First-principles data

r2SCAN run on InGaZnO4 in a low-density amorphous state at 4.75 g/cm³, 5 non-hydroxyl O atoms (those within 4 Å of the defect) at interstitial H (charge -1; as a hydroxyl; nearest metals Ga at 2.6 Å, In at 2.9 Å, In at 3.0 Å, Ga at 3.8 Å and Zn at 3.8 Å) (remark: not checked against measurements; a learned potential made the glass; metals trap two of the electrons, and in HSE06 such forms are almost never as stable as charge +1; without the cell's charged background, about 0.2 eV higher per unit of positive charge) finished: average initial-state O 1s BE shift vs. the same atoms in the defect-free cell = -0.33 eV